At the SevenNet-l3i5 (machine-learned potential) level, TiInBr6 in R-3 shows a VRH shear modulus G of 12.29 GPa, a Young's modulus E in the Hill approximation of 29.40 GPa, a Voigt-Reuss-Hill Poisson ratio ν_VRH of 0.196, an aggregate compressional wave velocity V_P of 2.709 km s⁻¹, a polycrystalline transverse sound velocity of 1.665 km s⁻¹ and a Debye temperature (elastic) of 175.9 K.
According to PET-OMat-S (machine-learned potential), MnLi2SiTe4 in I-42m (same cell size and shape as MgLi2SiTe4) has a VRH shear modulus G of 12.23 GPa, a Young's modulus E in the Hill approximation of 31.51 GPa, an elastic modulus C11 of 38.41 GPa, an elastic modulus C12 of 21.08 GPa, an elastic modulus C13 of 17.89 GPa and an elastic modulus C33 of 33.46 GPa.
According to PET-OMat-S (machine-learned potential), EuZn in Pnma has a VRH shear modulus G of 11.01 GPa, a Young's modulus E in the Hill approximation of 29.19 GPa, a Voigt-Reuss-Hill Poisson ratio ν_VRH of 0.325, an aggregate compressional wave velocity V_P of 2.565 km s⁻¹, a polycrystalline transverse sound velocity of 1.305 km s⁻¹ and a Debye temperature (elastic) of 143.6 K.
At the PET-MAD-S 1.6+D3(BJ) (machine-learned potential) level, Rn in P63/mmc shows a VRH shear modulus G of 0.95 GPa, a Young's modulus E in the Hill approximation of 2.62 GPa, a ΔE vs. FCC of -2.61 meV/atom and a Voigt-Reuss-Hill Poisson ratio ν_VRH of 0.377.
According to SevenNet-0 (machine-learned potential), Li3SbO4 (lithium orthoantimonate) in I4/mmm has a VRH shear modulus G of 69.23 GPa, a Young's modulus E in the Hill approximation of 159.9 GPa, an elastic modulus C11 of 226.2 GPa, an elastic modulus C12 of 53.30 GPa, an elastic modulus C13 of 38.33 GPa and an elastic modulus C33 of 77.71 GPa.
According to SG4, La2AgSi in Fm-3m (remark: doubtful: differences from other cells or methods may come from unequal k-meshes, smearings or other settings) has a VRH shear modulus G of 21.72 GPa, a Young's modulus E in the Hill approximation of 58.57 GPa, an elastic modulus C11 of 82.83 GPa, an elastic modulus C12 of 55.34 GPa and an elastic modulus C44 of 29.50 GPa.
According to SevenNet-l3i5 (machine-learned potential), Pb2AlTaO6 in P4/mmm has a VRH shear modulus G of 95.13 GPa, a Young's modulus E in the Hill approximation of 240.8 GPa, an elastic modulus C11 of 313.1 GPa, an elastic modulus C12 of 104.1 GPa, an elastic modulus C13 of 112.3 GPa and an elastic modulus C33 of 259.7 GPa.
According to PET-OMat-S (machine-learned potential), AuLi2 in Immm has a VRH shear modulus G of 17.10 GPa, a Young's modulus E in the Hill approximation of 45.47 GPa, a Voigt-Reuss-Hill Poisson ratio ν_VRH of 0.330, an aggregate compressional wave velocity V_P of 2.979 km s⁻¹, a polycrystalline transverse sound velocity of 1.502 km s⁻¹ and a Debye temperature (elastic) of 201.6 K.
According to PET-OMat-S (machine-learned potential), Cr8Ni in I4/mmm has a VRH shear modulus G of 51.46 GPa, a Young's modulus E in the Hill approximation of 142.7 GPa, an elastic modulus C11 of 322.6 GPa, an elastic modulus C12 of 152.8 GPa, an elastic modulus C13 of 144.1 GPa and an elastic modulus C33 of 359.8 GPa.
At the MACE-MPA-0 (machine-learned potential) level, UPd2Ga2 in I4/mmm shows a VRH shear modulus G of 19.74 GPa, a Young's modulus E in the Hill approximation of 55.48 GPa, a largest normal-mode wavenumber at the simulation cell's Brillouin-zone center of 216.7 1/cm and a Voigt-Reuss-Hill Poisson ratio ν_VRH of 0.406.
According to PET-OMat-S (machine-learned potential), UNiSn2 in P4/nmm (remark: not the ground state) has a VRH shear modulus G of 37.02 GPa, a Young's modulus E in the Hill approximation of 96.15 GPa, an elastic modulus C11 of 128.9 GPa, an elastic modulus C12 of 72.95 GPa, an elastic modulus C13 of 52.11 GPa and an elastic modulus C33 of 110.6 GPa.
According to MACE-MPA-0 (machine-learned potential), Mn4Fe2PtNi3 in P4mm has a VRH shear modulus G of 57.49 GPa, a Young's modulus E in the Hill approximation of 151.3 GPa, an elastic modulus C11 of 157.3 GPa, an elastic modulus C12 of 119.7 GPa, an elastic modulus C13 of 130.7 GPa and an elastic modulus C33 of 161.8 GPa.
According to PET-OMat-S (machine-learned potential), Mn2Pd2Ni3 in C2/m has a VRH shear modulus G of 55.71 GPa, a Young's modulus E in the Hill approximation of 148.1 GPa, a Voigt-Reuss-Hill Poisson ratio ν_VRH of 0.329, an aggregate compressional wave velocity V_P of 4.902 km s⁻¹, a polycrystalline transverse sound velocity of 2.476 km s⁻¹ and a Debye temperature (elastic) of 351.3 K.
According to MACE-MPA-0 (machine-learned potential), CsTmS2 in P63/mmc has a VRH shear modulus G of 27.02 GPa, a Young's modulus E in the Hill approximation of 67.43 GPa, an elastic modulus C11 of 81.19 GPa, an elastic modulus C12 of 25.09 GPa, an elastic modulus C13 of 24.86 GPa and an elastic modulus C33 of 89.22 GPa.
At the PET-OMat-S (machine-learned potential) level, InMn2Rh3 in P4/mmm shows a VRH shear modulus G of 70.66 GPa, a Young's modulus E in the Hill approximation of 183.9 GPa, an elastic modulus C11 of 224.9 GPa, an elastic modulus C12 of 112.3 GPa, an elastic modulus C13 of 123.7 GPa and an elastic modulus C33 of 217.4 GPa.
According to SevenNet-l3i5 (machine-learned potential), IrNiAg3Ru2 in Cm has a VRH shear modulus G of 34.18 GPa, a Young's modulus E in the Hill approximation of 95.83 GPa, a Voigt-Reuss-Hill Poisson ratio ν_VRH of 0.402, an aggregate compressional wave velocity V_P of 4.159 km s⁻¹, a polycrystalline transverse sound velocity of 1.683 km s⁻¹ and a Debye temperature (elastic) of 228.7 K.
According to r2SCAN+D3(BJ), SnTe2 in P63mc has a VRH shear modulus G of 12.12 GPa, a Young's modulus E in the Hill approximation of 32.23 GPa, an elastic modulus C11 of 72.46 GPa, an elastic modulus C12 of 32.66 GPa, an elastic modulus C13 of 22.09 GPa and an elastic modulus C33 of 27.71 GPa.
At the PET-MAD-S 1.6 (machine-learned potential) level, LaTlInAsSe4 in P2/m shows a VRH shear modulus G of 19.95 GPa, a Young's modulus E in the Hill approximation of 51.20 GPa, a Voigt-Reuss-Hill Poisson ratio ν_VRH of 0.283, an aggregate compressional wave velocity V_P of 3.286 km s⁻¹, a polycrystalline transverse sound velocity of 1.808 km s⁻¹ and a Debye temperature (elastic) of 195.6 K.
According to PET-OMat-S (machine-learned potential), Sc3Co2Zn in P4/mmm (remark: not the ground state) has a VRH shear modulus G of 46.52 GPa, a Young's modulus E in the Hill approximation of 120.2 GPa, an elastic modulus C11 of 162.2 GPa, an elastic modulus C12 of 77.70 GPa, an elastic modulus C13 of 67.61 GPa and an elastic modulus C33 of 127.6 GPa.
At the PBEsol level, AlB4N5 in I-4 shows a VRH shear modulus G of 268.6 GPa, a Young's modulus E in the Hill approximation of 635.0 GPa, an elastic modulus C11 of 646.5 GPa, an elastic modulus C12 of 145.8 GPa and an elastic modulus C13 of 198.8 GPa.
According to PET-OMat-S (machine-learned potential), Li2Ba2PBi in P-6m2 has a VRH shear modulus G of 22.31 GPa, a Young's modulus E in the Hill approximation of 53.98 GPa, an elastic modulus C11 of 63.67 GPa, an elastic modulus C12 of 18.02 GPa, an elastic modulus C13 of 17.54 GPa and an elastic modulus C33 of 47.74 GPa.
According to MACE-MPA-0+D3(BJ) (machine-learned potential), SrCuInS3 in Cmcm has a VRH shear modulus G of 23.91 GPa, a Young's modulus E in the Hill approximation of 63.49 GPa, a Voigt-Reuss-Hill Poisson ratio ν_VRH of 0.328, an aggregate compressional wave velocity V_P of 4.334 km s⁻¹, a polycrystalline transverse sound velocity of 2.195 km s⁻¹ and a Debye temperature (elastic) of 269.0 K.
According to MACE-MPA-0 (machine-learned potential), LaCuSO in R3m has a VRH shear modulus G of 15.34 GPa, a Young's modulus E in the Hill approximation of 42.91 GPa, an elastic modulus C11 of 96.77 GPa, an elastic modulus C12 of 47.14 GPa, an elastic modulus C13 of 52.27 GPa and an elastic modulus C33 of 151.9 GPa.
According to SevenNet-0 (machine-learned potential), HHgOF in Pmn21 has a VRH shear modulus G of 6.76 GPa, a Young's modulus E in the Hill approximation of 19.53 GPa, a Voigt-Reuss-Hill Poisson ratio ν_VRH of 0.444, an aggregate compressional wave velocity V_P of 2.976 km s⁻¹, a polycrystalline transverse sound velocity of 0.942 km s⁻¹ and a Debye temperature (elastic) of 136.2 K.